{"formula": "methylated amorphous SiO2 (a model of SiOCH), with 2.8 Si-CH3 and 1.4 OH per nm²", "case": "(1,3-cyclohexadiene)(p-cymene)ruthenium adsorbed on a full inhibitor layer of acetic acid (bound by AcOH + OH* → C2H3O2* + H2O; 0.7 per nm²), 1.45 nm² cell", "xc": "transition-state theory on r2SCAN+rVV10", "remark": "not checked against measurements; one patch of a glass that a learned potential made; the slab may have a lower form; with estimated vibrations", "Arrhenius activation energy for molecular desorption (250 °C) [eV]": 0.64, "log10 of the prefactor of molecular desorption in s⁻¹ at 250 °C": 18.9, "log10 of the molecular desorption rate constant in s⁻¹ at 150 °C": 11.3, "log10 of the molecular desorption rate constant in s⁻¹ at 250 °C": 12.7}